Calculated properties

- amorphous Na2Si2O5, reaction Si-O + HF → Si-F + H-O of one molecule with one Si-O bond, at one 1.58 Å bond picked for a low product, with the attacked Si bonded to 4 O, and the leaving O to 1 Si and 3 Na at angles of 98°, 104° and 114° to the bond, in the product: r2SCAN+rVV10 (remark: a learned potential made the glass; other bonds change too; the molecule splits at another bond first; the attacked bond doesn't fully break) Bader charge of the attacked Si 3.22 e, Bader charge of the leaving O -1.52 e, Bader charge of the molecule's F -0.90 e, Bader charge of the transferred H 0.66 e
- hydrogenated amorphous silicon carbide (SiC:H) with 42% H (modelled as Si40C44H60), reaction Si-C + HCl → Si-Cl + H-C of one molecule with one Si-C bond, at one 1.89 Å bond picked for a low product, with the attacked Si bonded to 4 C, and the leaving C to 1 H and 3 Si at angles of 84°, 113° and 116° to the bond, with the molecule beside it, before it reacts: r2SCAN+rVV10 (remark: the glass is a bond-switching model) Bader charge of the attacked Si 2.78 e, Bader charge of the leaving C -2.01 e, Bader charge of the molecule's Cl -0.40 e, Bader charge of the transferred H 0.34 e
- vitreous Si4O5N2, reaction Si-N + HBr → Si-Br + H-N of one molecule with one Si-N bond, at one 1.73 Å bond picked as typical, with the attacked Si bonded to 3 O and 1 N, and the leaving N to 3 Si at angles of 111° and 117° to the bond, before the molecule comes: r2SCAN+rVV10 (remark: a learned potential made the glass) Bader charge of the attacked Si 3.22 e, Bader charge of the leaving N -2.31 e
- a-Si:H with C_H = 10 at.% (simulation cell: H12Si108), reaction Si-H + HCl → Si-Cl + H2 of one molecule with one Si-H bond, at one 1.49 Å bond picked as typical, with the attacked Si bonded to 2 H and 2 Si, and the leaving H to 1 Si, with the molecule beside it, before it reacts: r2SCAN+rVV10 (remark: a learned potential made the glass) Bader charge of the attacked Si 0.90 e, Bader charge of the leaving H -0.57 e, Bader charge of the molecule's Cl -0.53 e, Bader charge of the transferred H 0.33 e
- porous low-k organosilicate glass (SiCOH) with two methyl groups per three Si atoms (simulated as Si27C18O45H54), reaction Si-CH3 + HBr → Si-Br + CH4 of one molecule with one Si-CH3 bond, one representative bond, no molecule present yet, d(Si–C) = 1.84 Å, attacked Si bound to 3 O + 1 C, leaving C to 3 H + 1 Si, angles to the bond at C = 110°, 110°, 112°: r2SCAN+rVV10 (remark: the glass is a bond-switching model) Bader charge of the attacked Si 3.16 e, Bader charge of the leaving C -0.74 e
- vitreous MgSiO3, reaction Si-O + HCl → Si-Cl + H-O of one molecule with one Si-O bond, in the product, attacked Si[4O] on a representative 1.6 Å bond, leaving O[1Si, 2Mg] at 103° and 137° to the bond: r2SCAN+rVV10 (remark: a learned potential made the glass; other bonds change too; the molecule splits at another bond first) Bader charge of the attacked Si 3.16 e, Bader charge of the leaving O -1.45 e, Bader charge of the molecule's Cl -0.82 e, Bader charge of the transferred H 0.62 e
- amorphous SiOCN with 11% H (modelled as Si40O40N18C10H14), reaction Si-C + H2S → Si-SH + H-C of one molecule with one Si-C bond, at one 1.98 Å bond picked for a low transition state and for a low product, with the attacked Si bonded to 2 O, 1 N and 1 C, and the leaving C to 2 H and 2 Si at angles of 97°, 109° and 140° to the bond, in the product: r2SCAN+rVV10 (remark: the glass is a bond-switching model) Bader charge of the attacked Si 3.09 e, Bader charge of the leaving C -0.81 e, Bader charge of the molecule's S -0.64 e, Bader charge of the transferred H 0.06 e
- hydrogenated amorphous silicon carbonitride (SiCN:H) with 21% H (modelled as Si46N32C26H28), reaction Si-C + H2 → Si-H + H-C of one molecule with one Si-C bond, at one 2.03 Å bond picked for a low transition state, with the attacked Si bonded to 2 N and 2 C, and the leaving C to 4 Si at angles of 112°, 121° and 131° to the bond, with the molecule beside it, before it reacts: r2SCAN+rVV10 (remark: the glass is a bond-switching model) Bader charge of the attacked Si 2.72 e, Bader charge of the leaving C -2.41 e, Bader charge of the molecule's attacking H 0.04 e, Bader charge of the transferred H -0.06 e
- amorphous silicon nitride with excess silicon and 13 at.% incorporated H (SiN:H, simulated as Si52N56H16), reaction Si-N + HBr → Si-Br + H-N of one molecule with one Si-N bond, at one 1.74 Å bond picked for a low transition state and for a low product, with the attacked Si bonded to 2 N and 2 Si, and the leaving N to 1 H and 2 Si at angles of 113° and 138° to the bond, in the product: r2SCAN+rVV10 (remark: the glass is a bond-switching model; the attacked bond doesn't fully break) Bader charge of the attacked Si 1.63 e, Bader charge of the leaving N -1.71 e, Bader charge of the molecule's Br -0.67 e, Bader charge of the transferred H 0.45 e
- amorphous SiO2 of ordinary density, built by bond switching, reaction Si-O + H2 → Si-H + H-O of one molecule with one Si-O bond, at one 1.61 Å bond picked as typical, with the attacked Si bonded to 4 O, and the leaving O to 2 Si at an angle of 146° to the bond, with the molecule beside it, before it reacts: r2SCAN+rVV10 (remark: the glass is a bond-switching model) Bader charge of the attacked Si 3.27 e, Bader charge of the leaving O -1.64 e, Bader charge of the molecule's attacking H 0.01 e, Bader charge of the transferred H 0.00 e
- amorphous CaMgSi2O6, reaction Si-O + HF → Si-F + H-O of one molecule with one Si-O bond, at one 1.67 Å bond picked as typical, with the attacked Si bonded to 4 O, and the leaving O to 2 Si and 1 Ca at angles of 88° and 111° to the bond, with the molecule beside it, before it reacts: r2SCAN+rVV10 (remark: a learned potential made the glass; other bonds change too) Bader charge of the attacked Si 3.21 e, Bader charge of the leaving O -1.66 e, Bader charge of the molecule's F -0.80 e, Bader charge of the transferred H 0.70 e
- vitreous La2Si2O7, reaction Si-O + H2 → Si-H + H-O of one molecule with one Si-O bond, at the transition state, for one typical 1.63 Å Si–O bond, with the attacked Si bonded to 4 O and the leaving O to 1 Si and 2 La at 103° and 134° to the bond: r2SCAN+rVV10 (remark: a learned potential made the glass; other bonds change too; the highest of 2 saddles) Bader charge of the attacked Si 3.19 e, Bader charge of the leaving O -1.46 e, Bader charge of the molecule's attacking H -0.57 e, Bader charge of the transferred H 0.55 e
- amorphous Hf2Si2O5N2, reaction Si-N + HBr → Si-Br + H-N of one molecule with one Si-N bond, at one 1.72 Å bond picked as typical, with the attacked Si bonded to 2 O and 2 N, and the leaving N to 3 Si at angles of 109° and 128° to the bond, in the product: r2SCAN+rVV10 (remark: a learned potential made the glass; other bonds change too; the molecule splits at another bond first; the attacked bond doesn't fully break) Bader charge of the attacked Si 3.09 e, Bader charge of the leaving N -2.09 e, Bader charge of the molecule's Br -0.66 e, Bader charge of the transferred H 0.51 e
- amorphous SiO2 with one OH group to six Si (modelled as Si36O75H6), reaction Si-OH + H2S → Si-SH + H2O of one molecule with one Si-OH bond, at one 1.62 Å bond picked as typical, with the attacked Si bonded to 4 O, and the leaving O to 1 H and 1 Si at an angle of 114° to the bond, with the molecule beside it, before it reacts: r2SCAN+rVV10 (remark: the glass is a bond-switching model) Bader charge of the attacked Si 3.25 e, Bader charge of the leaving O -1.47 e, Bader charge of the molecule's S 0.00 e, Bader charge of the transferred H 0.00 e
- Si30B8O72 glass (a borosilicate with cation ratio B:Si = 4:15), reaction Si-O + H2 → Si-H + H-O of one molecule with one Si-O bond, in the final state of the reaction at Si in 4-fold O coordination, cleaving a typical 1.62 Å bond to O that linked 2 Si at an angle of 136°: r2SCAN+rVV10 (remark: the glass is a bond-switching model) Bader charge of the attacked Si 3.13 e, Bader charge of the leaving O -1.47 e, Bader charge of the molecule's attacking H -0.65 e, Bader charge of the transferred H 0.65 e
- vitreous HfSiO4, reaction Si-O + HBr → Si-Br + H-O of one molecule with one Si-O bond, prior to gas exposure, at one typical 1.62 Å bond between the Si to be attacked (bound to 4 O) and the leaving O (bound to 2 Si, bond angle 138°): r2SCAN+rVV10 (remark: a learned potential made the glass) Bader charge of the attacked Si 3.26 e, Bader charge of the leaving O -1.63 e